First-principles data

compound	space group	system	method	remark	result
ordered AlSi0.25Ge0.75P	Cm	under biaxial strain of +1% in the (001) plane	HSE06	-	calculated band gap 1.2 eV
BaCaCuGe	R3m	-	r²SCAN	-	resistivity–mean free path product in the basal plane 20.51 10⁻¹⁶ Ω m²; ρλ figure of merit for c-axis transport 52.01 10⁻¹⁶ Ω m²
Nb3Pd	Cmmm	-	PBEsol+DMFT	-	largest paramagnetic-state d-shell local moment at long times 0.121 μB; max. instantaneous d moment 1.752 μB; m*/m_band 1.112
Al3PAs2	Imm2	-	rev-vdW-DF2	-	calculated band gap 1.4 eV
InHfF5	Imm2	on the lattice of InTiF5	r²SCAN	-	avg. NN distance rNN 2.049 angstrom; ⟨d⟩ from the Hf site to its 6 NNs 1.967 angstrom
Ru2Cu3	I4/mmm	-	PBEsol+SOC	-	electronic DOS in a window of about ±0.2 eV centered on the Fermi energy 1.078 states/eV per atom
VPd2Ag	P4/mmm	-	PBEsol	-	average volume per atom 15 Å^3/atom
HfNbO4	I-4m2	at 12 GPa	AM05	-	electronic DOS in a window of about ±0.2 eV centered on the Fermi energy 0.657 states/eV per atom
ZrGeO4	Cmmm	at 4 GPa	LDA	-	calculated band gap 1.5 eV
TiRuRhGe	F-43m	-	HSE06	doubtful: the cell is unstable against strain in DFT	C11 -66.01 GPa; C12 393.6 GPa; C44 91.95 GPa
Mg5ZnTe6	P-31m	-1% strain applied along the [0001] axis	HSE06	-	calculated band gap 0.4 eV
MgHgSnPbP4	I-4	-	HISS+SOC	-	calculated band gap 1.2 eV
La3Mg2Ga	P-3m1	lattice parameters set to La3In2Ga values	HSE06	without LO-TO splitting	highest-frequency Γ mode without LO–TO splitting 207 1/cm
Mg4Hg3S6Se	R3m	at 1 GPa	r2SCAN+rVV10	-	average volume per atom 24 Å^3/atom
ordered Mg1.5Zn0.5GeO3	Pm	-	r2SCAN+rVV10	without LO-TO splitting	highest-frequency Γ mode without LO–TO splitting 659 1/cm
K2NaH2F	Cmcm	-	PBEsol	-	bulk modulus B 23 GPa
Ba2CaLaSb2	P-4m2	lattice parameters set to Ba2CaScSb2 values	HISS	-	lowest Γ-point phonon frequency excluding acoustic modes (imaginary reported as negative) -87.53 1/cm
TiMoGe2Si2	Amm2	-2% strain applied along the [001] axis	LDA	-	electronic DOS in a window of about ±0.2 eV centered on the Fermi energy 0.427 states/eV per atom; E(ε) − E(0) 6.062 meV per atom; applied uniaxial stress (σ > 0 for tension) -6.925 GPa
1T-HfS2	P-3m1	at 4 GPa	PET-OMat-S+D3(BJ) (machine-learned potential)	-	average volume per atom 20 Å^3/atom
VTaCN	P-6m2	-	r²SCAN	-	lattice parameter a 3.535 angstrom; cell length c 4.270 angstrom; D_calc 9.268 g/cc; avg. NN distance rNN 2.041 angstrom
CaSc2HfO6	R-3	-	TM	-	calculated direct band gap 4.605 eV
CaZnGa2Al	I-4m2	+1.5% biaxial strain in the (001) plane	HSE06	-	lowest Γ-point phonon frequency excluding acoustic modes (imaginary reported as negative) 82.51 1/cm
Ge2BiAsTe5	Cm	-	PBEsol	-	average volume per atom 29 Å^3/atom
SbP3	R3	-	LDA	-	calculated band gap 0.8 eV
TiAuAl	F-43m	on the lattice of HfAuAl	PBEsol+DMFT	-	largest paramagnetic-state d-shell local moment at long times 0.028 μB; max. instantaneous d moment 1.650 μB
GaB2As2Sb	P3m1	-	HSE06	-	E_f 0.1 eV per atom
Pb3SnO6	R-3	-1% uniaxial strain along [11-20]	r2SCAN+rVV10	-	calculated direct band gap 1.914 eV
TiZnBi	I4/mmm	+1.8% shear strain between [110] and [001]	HSE06	-	lowest Γ-point phonon frequency excluding acoustic modes (imaginary reported as negative) 67.37 1/cm
CsRbHCl	R3m	-	PBEsol	-	C33 20.59 GPa; C44 10.00 GPa; Voigt-Reuss-Hill Poisson ratio ν_VRH 0.257; polycrystalline longitudinal elastic wave velocity vl 2.612 km/s; shear sound speed (polycrystalline) 1.494 km/s; ΘD (elastic) 153.5 K
K3NbO4	I4/mmm	-	HSE06	-	calculated band gap 1.9 eV
Ba2MgAs2	Cmc21	-	PBEsol	-	bulk modulus B 38 GPa
CsZnAs	P63/mmc	-	LDA	-	ΘD (elastic) 232.5 K